r2SCAN gives the Σ3 (55-4)/(-1-18)[1-10] asymmetric tilt grain boundary in bcc Nb a minimum Nb-Nb distance of 2.55 Å.